{"formula": "mercury thallium sulfide (HgTl4S2)", "sg": "P-1, No. 2", "xc": "r2SCAN", "formation energy [eV/atom]": -0.35}
{"formula": "WSn3S4Se4", "sg": "Cm, No. 8", "case": "neutral vacancy on the S sublattice (VS) (site 2 of 3), 24-atom cell", "xc": "PBEsol", "density of states within about 0.4 eV of the Fermi level [states/eV per atom]": 0.382}
{"formula": "W6Si3CN2", "sg": "P2, No. 3", "xc": "r2SCAN", "mean distance from N to its 6 nearest neighbours [Å]": 2.180, "mean distance from C to its 6 nearest neighbours [Å]": 2.173}
{"formula": "Ir-Zn compound IrZn8", "case": "(100)-oriented film, about 8 Å thick ({110} on the underlying cubic axes), with Ag for the outermost Zn", "xc": "HSE06", "theoretical band gap [eV]": 0.00}
{"formula": "cobalt nickel arsenide (Co2Ni3As2)", "sg": "Ibam, No. 72", "xc": "HSE06", "theoretical band gap [eV]": 0.00}
{"formula": "half-Heusler MgPdSb", "sg": "F-43m, No. 216", "case": "(110) slab, 15.5 Å film", "xc": "LDA", "work function [eV]": 4.66}
{"formula": "ordered PtS1.5Se0.5", "sg": "P2/m, No. 10", "case": "nanosheet, 1 layer", "xc": "rVV10", "theoretical smallest direct gap [eV]": 1.642}
{"formula": "Ti-Mn-Ir compound Ti5MnIr6", "sg": "P2/m, No. 10", "xc": "r2SCAN", "remark": "not the ground state", "formation energy [eV/atom]": -0.90}